Computed values

* a-SiO2 (4.1 Si-CH3/nm²), Hf atom (bonded to 4 Cl, and to 2 O of the surface) of intact adsorbed HfCl4, at a coverage of 0.69/nm²: r²SCAN ΔSCF on r²SCAN+rVV10 geometries (remark: its lab check passed, but had no case like this; one small patch, and a learned potential made the glass; its calibration, in a metal, may not carry over; at best metastable, as a reacted form is lower; less sure for a transition metal in a compound) Hf 4f7/2 XPS peak position on a binding-energy scale zeroed at the adsorbate-free surface's vacuum level and calibrated with one measured line 22.21 eV
* a-Al2O3 (7.2 OH/nm²), C atom (bonded to 3 H and Al; one of 2 alike) of intact adsorbed AlMe2Cl, at a coverage of 0.90/nm²: HSE06 ΔSCF on r²SCAN+rVV10 geometries (remark: its lab check passed, but had no case like this; one small patch, and a learned potential made the glass; the surface is metastable, as it has a lower form; a bond of the surface opens) C 1s XPS peak position on a binding-energy scale zeroed at the adsorbate-free surface's vacuum level and calibrated with one measured line 288.50 eV
* zinc-blende CdTe [F-43m], As on Te's site next to interstitial H, charge 0, C3v symmetry: DFT-r2SCAN bond length r(H–As) at the defect centre (64-site cell, one-point Brillouin-zone sampling) 1.532 Å, total spin moment m_spin 0 μB
* otherwise H-covered 4H-SiC(000-1), reaction CH3Cl(g) → CH3* + Cl* (dissociative adsorption) at two neighbouring top atoms (bare C and bare C), surface cell area 0.98 nm²: r²SCAN+rVV10 Bader charge of reacting Cl (TS) -0.18 e